With hybrid DFT (HSE06), we obtain for Mo-site Sn (Sn(Mo)) in cubic perovskite BaMoO₃ [No. 221] (on 1 of 8 sublattice sites) (remark: doubtful) a substitution energy of 1.34 eV.

Calculations on Al-site Pb (Pb(Al)) in Ba₂Al [No. 139] (on 1 of 9 sublattice sites) with r2SCAN+SOC yield a substitution energy of -1.35 eV.

Calculations on Al-site Si (Si(Al)) (next to 8 Ag and 4 Al) in Ag₅Al₃ [No. 115] (on 1 of 12 sublattice sites) with WC (remark: doubtful: it includes the strain energy of another functional's geometry) yield a substitution energy of 0.83 eV.

With hybrid DFT (HSE06), we obtain for S-site Br (Br(S)) in Ag₃SbS₂Se₂ [No. 5] (on 1 of 8 sublattice sites) (remark: doubtful: it includes the strain energy of another functional's geometry) a substitution energy of 0.12 eV.

Calculations on Ge substituting for Sb in CaCu2Sb2O4Se2 [C2/m] (1 in 8) with PET-MAD-S 1.6 (machine-learned potential) (remark: doubtful: it includes the strain energy of another functional's geometry) yield a substitution energy of 0.28 eV.

Calculations on La-site Ca (Ca(La)) (next to 4 Pd and 8 Si) in La₂PdSi₃ [No. 69] (on 1 of 8 sublattice sites) with PET-MAD-S 1.6 (machine-learned potential) yield a substitution energy of 0.63 eV.

With BEEF-vdW, we obtain for Mg-site Sb (Sb(Mg)) in double perovskite Ba₂MgMoO₆ (on 1 of 4 sublattice sites) a substitution energy of 6.06 eV.

Calculations on Al substituting for Ge (site 3 of 5) in SnGe5S3Te3 [P1] (1 in 10) with rev-vdW-DF2 (remark: doubtful: it includes the strain energy of another functional's geometry) yield a substitution energy of -0.35 eV.

Calculations on Zn-site Ni (Ni(Zn)) in zinc telluride [No. 181] (on 1 of 12 sublattice sites) with DFT (PBEsol) (remark: doubtful) yield a substitution energy of 1.21 eV.

With rMS-RPBEl, we obtain for O-site C (C(O)) (site 3 of 4) in hexagonal yttrium indium oxide [No. 185] (on 1 of 18 sublattice sites) (remark: doubtful: it includes the strain energy of another functional's geometry) a substitution energy of 7.99 eV.

With AM05, we obtain for Bi-site Cd (Cd(Bi)) in Rh₃GeBi₂ [No. 8] (on 1 of 12 sublattice sites) (remark: doubtful: it includes the strain energy of another functional's geometry) a substitution energy of 0.55 eV.

With hybrid DFT (HSE06), we obtain for Ge substituting for C (site 3 of 3) in Ti8C4O3 [C2/m] (1 in 8) a substitution energy of 4.38 eV.

With DFT (PBEsol), we obtain for Cu-site Pd (Pd(Cu)) in TiCoCu [No. 129] (on 1 of 8 sublattice sites) a substitution energy of -0.71 eV.

With DFT (r2SCAN), we obtain for Hg substituting for Ag (next to 4 Ag and 8 Pd) in Pd4Ag3Cu [C2/m] (1 in 12) a substitution energy of -0.32 eV.

With MACE-MPA-0 (machine-learned potential), we obtain for C-site N (N(C)) in YAlCO [No. 166] (on 1 of 8 sublattice sites) a substitution energy of -2.25 eV.

With rVV10, we obtain for Re substituting for Sb (5-fold site) in stibnite Sb2S3 [Pnma] (1 in 16) a substitution energy of 1.92 eV.

Calculations on Nb-site Hf (Hf(Nb)) in Zr₄NbAu₃ [No. 123] (on 1 of 4 sublattice sites) with DFT (PBEsol) yield a substitution energy of 0.03 eV.

With PET-OMAD-S (machine-learned potential), we obtain for La-site Y (Y(La)) in La₃HfBi₅ [No. 193] (on 1 of 12 sublattice sites) a substitution energy of 0.17 eV.

With mBEEF, we obtain for C substituting for O (next to 2 Mg and 2 Ti) in karrooite (MgTi2O5) [Cmcm] (1 in 30) (remark: doubtful: it includes the strain energy of another functional's geometry) a substitution energy of 9.17 eV.

Calculations on Ir-site Pt (Pt(Ir)) in B2 IrAl (on 1 of 16 sublattice sites) with PET-OMat-S (machine-learned potential) yield a substitution energy of 0.51 eV.

Calculations on Rb substituting for Ba in BaPtPdAl2 [Cmme] (1 in 6) with SevenNet-0 (machine-learned potential) yield a substitution energy of 1.72 eV.

Calculations on Ge-site Sb (Sb(Ge)) (site 3 of 3) in Si₆Ge₅Sn [No. 115] (on 1 of 20 sublattice sites) with r2SCAN+SOC (remark: doubtful: it includes the strain energy of another functional's geometry) yield a substitution energy of 0.99 eV.

Calculations on Se-site Sb (Sb(Se)) (next to 2 Bi, 1 La and 3 Li) in Li₂LaBiSe₄ [No. 10] (on 1 of 16 sublattice sites) with hybrid DFT (HSE06) yield a substitution energy of 2.29 eV.

With DFT (PBEsol), we obtain for Zn-site Ga (Ga(Zn)) in barium zinc pyrophosphate [No. 2] (on 1 of 4 sublattice sites) a substitution energy of 1.41 eV.

With hybrid DFT (HSE06), we obtain for Nb substituting for Ge in MgLa2GeO6 [R-3] (1 in 4) a substitution energy of -1.89 eV.

Calculations on Pt-site Pd (Pd(Pt)) in ZrPtIn₅ [No. 123] (on 1 of 4 sublattice sites) with DFT (PBEsol) yield a substitution energy of 0.04 eV.

With DFT (r2SCAN), we obtain for In-site Tl (Tl(In)) (site 2 of 3) in Ba₂Pd₃AgIn₄ [No. 21] (on 1 of 12 sublattice sites) a substitution energy of 0.45 eV.

With OFR2, we obtain for B-site N (N(B)) (site 2 of 2) in beta-molybdenum diboride (on 1 of 16 sublattice sites) (remark: doubtful: it includes the strain energy of another functional's geometry) a substitution energy of 3.78 eV.

Calculations on Ag-site Cu (Cu(Ag)) in AgAs₂ [No. 14] (on 1 of 8 sublattice sites) with r2SCAN+SOC yield a substitution energy of 0.04 eV.

With PET-MAD-S 1.6 (machine-learned potential), we obtain for Ta substituting for Sc in Sc2TiNbGe2 [P-4m2] (1 in 8) a substitution energy of 1.21 eV.

With DFT (r2SCAN), we obtain for Zn-site Hg (Hg(Zn)) (6-fold site) in TaZn₂ [No. 194] (on 1 of 24 sublattice sites) a substitution energy of 1.16 eV.

With hybrid DFT (HSE06), we obtain for V substituting for Zn in Hg3ZnTe4 [R3m] (1 in 4) (remark: doubtful: it includes the strain energy of another functional's geometry) a substitution energy of 0.33 eV.